Calculated properties

1. NpNiPb2O8 (space group Cmmm): r2SCAN+U effective electron mass in the c direction 1.1 mₑ, me* along a 1.5 mₑ, electron effective mass along [010] 3.8 mₑ
2. KUH2Br8 (space group P-1): r2SCAN+rVV10 absolute value of the nuclear quadrupole coupling constant of hydrogen 0.115 MHz, highest ν_NQR(H) 0.086 MHz
3. U4RhGa12 (space group Im-3m): DFT-r2SCAN shear modulus G 73.3 GPa, elastic modulus 176 GPa, ν 0.20, mass density 9.90 g/cm³, hydrostatic bulk modulus 99.1 GPa, universal anisotropy 0.04
4. AlInCa2 (space group Fm-3m): DFT-r2SCAN Fermi-level DOS projected onto Ca 3d orbitals (per eV per Ca atom) 0.33, Fermi-level DOS projected onto In 5s orbitals (per eV per In atom) 0.053, Fermi-level DOS projected onto In 5p orbitals (per eV per In atom) 0.39, Fermi-level DOS projected onto Al 3p orbitals (per eV per Al atom) 0.54
5. TiPrKO4 (space group P4/nmm): DFT-r2SCAN formation enthalpy -3.22 eV/atom
6. CoGa2TeO6 (space group C2/c): r2SCAN+U electron effective mass m* 2.30 mₑ
7. AgPd3Mg4 (space group R-3m): DFT-r2SCAN C11 156 GPa, C12 71.6 GPa, C13 55.7 GPa, C33 170 GPa, C44 27.3 GPa, C14 -21.0 GPa
8. C13H22O2 (space group Cc): r2SCAN+rVV10 hole mass 5° off the c-axis 2.9 mₑ, hole effective mass mh* at 5° from the (100) normal 8.7 mₑ, hole effective mass along the b axis 16 mₑ
9. Ru4Hf3Y (space group R-3m), Ru-99 Moessbauer spectrometry: DFT-r2SCAN site-averaged isomer shift δIS (rel. to Ru metal) -0.12 mm/s
10. Ga4Sc4La3 (space group Immm): DFT-r2SCAN mean atomic volume 25.2 Å³/atom
11. Ca2Ag3Au2 (space group C2/m): DFT-r2SCAN real part ε1 of the complex permittivity for 633 nm light -8.2, ε″(633 nm) 9.4
12. C10H10N2NaO4ReS2 (space group P-1): r2SCAN+rVV10 electron DOS mass mde 11 mₑ, 300 K effective density of conduction-band states NC 9.3e+20 cm^-3, energy difference between the first and second conduction bands 0.00 eV, hole effective mass mh* 13 mₑ, hole DOS effective mass 11 mₑ, effective density of states at the valence band edge at room temperature 8.8e+20 cm^-3
13. Ni12FeMn3 (space group P4/mmm): DFT-r2SCAN mean Bader atomic volume of manganese 10.0 Å³, mean Bader atomic volume of iron 10.1 Å³, mean Bader atomic volume of nickel 11.4 Å³
14. Fr2MnFeC6N6 (space group Fm-3m): DFT-r2SCAN spin splitting between the valence band edges 0.78 eV, conduction band edge splitting ΔEc between spin channels 0.88 eV
15. Al8Mg3La (space group P3m1): DFT-r2SCAN real part ε1 of the complex permittivity for 633 nm light -21, ε″(633 nm) 32
16. NiEuOSe (space group P4/nmm): DFT-r2SCAN mean atomic volume 17.1 Å³/atom